[PBEsol, with HSE06's band energies] RaHo₂PdO₅ in P4/mbm: acoustic phonon contribution to electron resistivity (to the nearest 5%) = 0.00 %, electron momentum relaxation time = 2 fs, electron mobility along the highest-mobility axis (full matrix elements) = 3 cm² V⁻¹ s⁻¹, absolute value of the Seebeck coefficient S at n = 10¹⁸ cm⁻³ (n-type, same model) = 690 μV K⁻¹, conduction-band density-of-states mass from the HSE06 band structure = 8.21 mₑ, in-plane (basal) mobility of electrons in a uniaxial crystal = 1 cm² V⁻¹ s⁻¹
[PBEsol, with HSE06's band energies] ordered BeSiAs₁.₅P₀.₅ in C2: acoustic phonon contribution to electron resistivity (to the nearest 5%) = 25 %, electron momentum relaxation time = 140 fs, electron mobility along the highest-mobility axis (full matrix elements) = 900 cm² V⁻¹ s⁻¹, absolute value of the Seebeck coefficient S at n = 10¹⁸ cm⁻³ (n-type, same model) = 360 μV K⁻¹, conduction-band density-of-states mass from the HSE06 band structure = 0.49 mₑ, acoustic-phonon share of the inverse hole mobility 1/μ_h (nearest 5%) = 20 %
[PBEsol, with HSE06's band energies] BaZnO₂ in P3₁21: acoustic phonon contribution to electron resistivity (to the nearest 5%) = 5 %, electron momentum relaxation time = 15 fs, electron mobility along the highest-mobility axis (full matrix elements) = 72 cm² V⁻¹ s⁻¹, absolute value of the Seebeck coefficient S at n = 10¹⁸ cm⁻³ (n-type, same model) = 330 μV K⁻¹, conduction-band density-of-states mass from the HSE06 band structure = 0.39 mₑ, in-plane (basal) mobility of electrons in a uniaxial crystal = 62 cm² V⁻¹ s⁻¹
[PBEsol, with HSE06's band energies] BaZrN2 in P4/nmm: acoustic phonon contribution to electron resistivity (to the nearest 5%) = 10 %, electron momentum relaxation time = 16 fs, electron mobility along the highest-mobility axis (full matrix elements) = 140 cm² V⁻¹ s⁻¹, absolute value of the Seebeck coefficient S at n = 10¹⁸ cm⁻³ (n-type, same model) = 410 μV K⁻¹, conduction-band density-of-states mass from the HSE06 band structure = 0.94 mₑ, in-plane (basal) mobility of electrons in a uniaxial crystal = 140 cm² V⁻¹ s⁻¹